{"formula": "PbBi4S7", "sg": "P-3m1, #164", "xc": "r2SCAN+rVV10", "shear modulus of elasticity [GPa]": 22, "modulus of elasticity [GPa]": 56}
{"formula": "Na12V4O15(O2)", "sg": "P1, #1", "xc": "r2SCAN", "shear modulus of elasticity [GPa]": 17, "modulus of elasticity [GPa]": 45}
{"formula": "MnFeOs2", "sg": "Cmcm, #63", "xc": "r2SCAN", "shear modulus of elasticity [GPa]": 135, "modulus of elasticity [GPa]": 340}
{"formula": "GaSnSbO6", "sg": "P4_2nm, #102", "xc": "LDA", "shear modulus of elasticity [GPa]": 101, "modulus of elasticity [GPa]": 262}
{"formula": "Hf3C2As2", "sg": "P-3m1, #164", "xc": "r2SCAN", "shear modulus of elasticity [GPa]": 88, "modulus of elasticity [GPa]": 225}
{"formula": "CsMgBi", "sg": "P4/nmm, #129", "xc": "r2SCAN", "shear modulus of elasticity [GPa]": 11, "modulus of elasticity [GPa]": 27}
{"formula": "NaCu3Ti4O12", "sg": "Im-3", "xc": "r2SCAN", "shear modulus of elasticity [GPa]": 111, "modulus of elasticity [GPa]": 285}
{"formula": "Ga5As3Te3", "sg": "P31m, #157", "xc": "r2SCAN", "shear modulus of elasticity [GPa]": 31, "modulus of elasticity [GPa]": 77}
{"formula": "Ca2CuSi3", "sg": "P6/mmm", "xc": "r2SCAN", "shear modulus of elasticity [GPa]": 57, "modulus of elasticity [GPa]": 136}
{"formula": "L12 HfAl3", "xc": "r2SCAN", "shear modulus of elasticity [GPa]": 74, "modulus of elasticity [GPa]": 182}
{"formula": "CsY21B28Cl14", "sg": "P-3, #147", "xc": "r2SCAN+rVV10", "shear modulus of elasticity [GPa]": 26, "modulus of elasticity [GPa]": 64}
{"formula": "Rh3Ir5", "sg": "P4/mmm", "xc": "r2SCAN", "shear modulus of elasticity [GPa]": 209, "modulus of elasticity [GPa]": 521}
{"formula": "CsLiHfSe3", "sg": "Cmcm, #63", "xc": "r2SCAN+rVV10", "shear modulus of elasticity [GPa]": 25, "modulus of elasticity [GPa]": 61}
{"formula": "AlB3C3", "sg": "R-3c, #167", "xc": "r2SCAN", "shear modulus of elasticity [GPa]": 123, "modulus of elasticity [GPa]": 303}
{"formula": "RbPbBiF6", "sg": "Cm, #8", "xc": "r2SCAN+U", "shear modulus of elasticity [GPa]": 17, "modulus of elasticity [GPa]": 45}
{"formula": "KCu5Si3", "sg": "Cmcm, #63", "xc": "PBEsol", "shear modulus of elasticity [GPa]": 44, "modulus of elasticity [GPa]": 115}
{"formula": "Rb2GdScO4", "sg": "P-31m, #162", "xc": "r2SCAN+rVV10", "shear modulus of elasticity [GPa]": 54, "modulus of elasticity [GPa]": 137}
{"formula": "CuIrO4", "sg": "Cmmm, #65", "xc": "r2SCAN", "shear modulus of elasticity [GPa]": 82, "modulus of elasticity [GPa]": 217}
{"formula": "CsY10O10", "sg": "I4/mmm, #139", "xc": "r2SCAN+rVV10", "shear modulus of elasticity [GPa]": 21, "modulus of elasticity [GPa]": 55}
{"formula": "Pt2BiSb", "sg": "Pmmn, #59", "xc": "r2SCAN+rVV10", "shear modulus of elasticity [GPa]": 34, "modulus of elasticity [GPa]": 95}
{"formula": "Co5SiB2", "sg": "I4/mcm, #140", "xc": "r2SCAN", "shear modulus of elasticity [GPa]": 103, "modulus of elasticity [GPa]": 271}
{"formula": "CuCd2InSe4", "sg": "Cm", "xc": "r2SCAN+rVV10", "shear modulus of elasticity [GPa]": 17, "modulus of elasticity [GPa]": 47}
{"formula": "TlTi6O4N4", "sg": "P21/m", "xc": "r2SCAN", "shear modulus of elasticity [GPa]": 45, "modulus of elasticity [GPa]": 120}
{"formula": "defect chalcopyrite ZnAl2Te4", "xc": "r2SCAN", "shear modulus of elasticity [GPa]": 22, "modulus of elasticity [GPa]": 54}